DFT results

According to HSE, Ba2SrNiNb2O9 (P-3m1) has a calculated band gap Eg of 4.20 eV.
At the r²SCAN level, NiGeSi3B28As30 (Cm) shows a calculated band gap Eg of 1.02 eV.
At the HSE level, LiTaTeO6 (R3) shows a calculated band gap Eg of 4.22 eV.
According to r²SCAN, Mo4Cr4Mn4Si23 (C2) has a calculated band gap Eg of 0.20 eV.
According to HSE, Ga4GeSb2Te (I-42m) has a calculated band gap Eg of 0.91 eV.
According to HSE, Li2BaTiSe4 (I-42m) has a calculated band gap Eg of 2.53 eV.
According to r²SCAN, NaCu6O8 (Fm-3m) has a calculated band gap Eg of 0.00 eV.
At the HSE level, CaY12Zr2MoO24 (P-1) shows a calculated band gap Eg of 1.47 eV.